{"formula": "ruthenium aluminide (RuAl)", "sg": "Pm-3m", "case": "rhodium-on-aluminum substitution, rich limits set by the pure elements or spontaneous vacancies, ignoring other compounds", "xc": "optB86b-vdW on r2SCAN geometries", "remark": "not checked against measurements", "Rh impurity formation energy in the Ru-rich limit, referenced to bulk Rh [eV]": 0.91, "Rh impurity formation energy in the Al-rich limit, referenced to bulk Rh [eV]": 2.17}
{"formula": "gaseous TaH3", "case": "name: tantalum trihydride", "xc": "binary-encounter-Bethe (BEB) theory on G0W0 levels//ωB97X-D3(BJ)", "remark": "not checked against measurements", "total ionization cross section at an incident electron energy of 8 eV [Å²]": 0.0305, "total ionization cross section at an incident electron energy of 10 eV [Å²]": 0.433, "total ionization cross section at an incident electron energy of 12 eV [Å²]": 1.10, "total ionization cross section at an incident electron energy of 15 eV [Å²]": 2.62, "total ionization cross section at an incident electron energy of 20 eV [Å²]": 4.61, "total ionization cross section at an incident electron energy of 30 eV [Å²]": 6.65}
{"formula": "gas-phase addition MoO2Cl2 + SiH3N(CH3)2 → MoO(N(CH3)2)(SiH3O)Cl2", "xc": "transition-state theory with Eckart tunneling on r2SCAN-D4//ωB97X-D3(BJ)", "remark": "not checked against measurements; may be far slower at low pressure", "log₁₀[k∞(100 °C)/(cm³ molec⁻¹ s⁻¹)]": -17.8, "log₁₀[k∞(200 °C)/(cm³ molec⁻¹ s⁻¹)]": -17.5, "log₁₀[k∞(300 °C)/(cm³ molec⁻¹ s⁻¹)]": -17.3, "log₁₀[k∞(400 °C)/(cm³ molec⁻¹ s⁻¹)]": -17.1}
{"formula": "near-interfacial nitrogen vacancy in the Al2SiO5/GaN(0001) system", "case": "6.2 Å into the GaN from interface 2, the N face, (000-1), of GaN against Al2SiO5, at a site bonded to 4 Ga", "xc": "TASK", "remark": "one site in one model; a metastable level in HSE06; the same calculation in HSE06 missed its lab check", "defect transition level (+3/+2) above EV of GaN [eV]": 0.00}
{"formula": "the reaction CH3CH2C* → CH3CHC* + H* on Si/Ti-terminated Ti5Si3(0001)", "xc": "optB88-vdW//rev-vdW-DF2", "remark": "not checked against measurements; the program warned about an electronic state", "reaction energy with each species adsorbed separately [eV]": -0.80}
{"formula": "wurtzite gallium nitride", "case": "pair made of a nitrogen self-interstitial and an iron-on-gallium substitution, charge 0, Cs symmetry, local vibrational mode: the 3rd highest of 4, in a phonon gap", "xc": "DFT (r2SCAN)", "remark": "its lab check passed, but had no case like this", "vibrational frequency in the harmonic approximation [cm-1]": 474, "harmonic LVM frequency (defect nitrogen as ¹⁵N instead of ¹⁴N) [cm-1]": 470, "harmonic vibrational wavenumber after ¹⁴N → ¹⁵N isotopic substitution of one N atom 1.32 Å from the defect's N [cm-1]": 467}
{"formula": "HfO2", "sg": "Pca21", "case": "Ta on Hf's site next to Y on Hf's site, charge -1, spin 1/2, about C1 symmetry, nucleus: Ta with 7 O at 1.95 to 2.29 Å, part of the defect and with the most spin", "xc": "DD-PBE0 on HSE06 geometries", "remark": "the electron may be partly the host's own", "Voronoi atomic spin population ρ [electrons]": 0.701}
{"formula": "tungsten carbide (WC)", "sg": "P-6m2", "case": "Ti in solid solution, rich limits set by the pure elements or spontaneous vacancies, ignoring other compounds", "xc": "PBEsol on r2SCAN geometries", "remark": "not checked against measurements", "equilibrium Ea for interstitial diffusion from the ground-state site, W-rich [eV]": 10.74, "equilibrium Ea for interstitial diffusion from the ground-state site, C-rich [eV]": 11.23}
{"formula": "second transition state in the aqueous oxidation of the Si-H bond of Si(SiH3)(OH)2-H (a cluster model of silicon) by H2O2 with F⁻", "case": "3 further explicit waters, etchant at 1 mol/L, its parts already together, multistep oxidation; at this point: H-O forms, Si-H breaks, O-O breaks and 2 H transfers", "xc": "ωB97M-V/SMD//B3LYP-D4", "remark": "probably too high, as this functional overestimates saddles with a long O-O bond", "Si–H(leaving group) Wiberg bond index": 0.53, "charge of the central Si in Knizia's intrinsic atomic orbital scheme [e]": 1.33, "IAO charge q(H) of the leaving atom [e]": -0.18}
{"formula": "Ni-site Sn in amorphous Ni50Zr50", "case": "mean over sites", "xc": "DFT (r2SCAN)", "remark": "this method missed its lab check; a learned potential made the glass; some hops differ from the host atom's; only 2 sites gave a value; sites were chosen for an easy hop of the host's atom", "activation energy of the vacancy hop relative to that of Ni itself (difference in barriers minus vacancy binding) [eV]": -0.50}
{"formula": "a-Al2O3/a-SiO2 stack", "case": "Al atom (bonded to 3 O at 1.80 Å; 1.8 Å from the defect's centre; 2.2 Å into the amorphous Al2O3 from the interface) at an O vacancy (charge +1; spin moment 1 μB; 2.6 Å into the amorphous Al2O3 from the interface) in a stack", "xc": "HSE06 ΔSCF", "remark": "atoms' shifts narrowly missed their lab check; one small model of the interface; the mean of any spin-split line; the frozen core made Al's shifts 12% off in test molecules; not converged with the cell's size", "aluminum 2p binding energy minus its average over the interior of the amorphous Al2O3 lacking the defect [eV]": 0.20}
{"formula": "GaAs", "sg": "F-43m", "case": "Ti on Ga's site at the As core of the Lomer edge dislocation, Burgers vector 1/2⟨110⟩, line along ⟨110⟩, glide plane (001), core structure: 5/7 ring, one defect per 16.0 Å of line", "xc": "DFT (r2SCAN)", "remark": "this method missed its lab check in Si; may be much too strong, as the cell's other dislocations add to the shear; the clean dislocation would itself be charged; includes the potential of a charged line, which depends on the cell; the crystal between the cell's cores is strongly sheared", "binding energy to the dislocation, positive if they attract, Fermi level 47% of the way up the gap, charge -1 at the core and 0 in the bulk [eV]": 0.69}